When a vacancy on the N sublattice complexed with Mn substituting for Ga in wurtzite GaN (charge -1, spin 2, about C1 symmetry, nucleus: Ga with 4 N at 1.92 to 1.96 Å, 5.36 Å from the atom with the most spin) is calculated with PBEsol on HSE06 geometries (remark: may be spin-contaminated), the quadrupole coupling eQVzz/h of ⁶⁹Ga is -5.66 MHz and the net spin on the atom (in its Voronoi cell) is -0.004 electrons.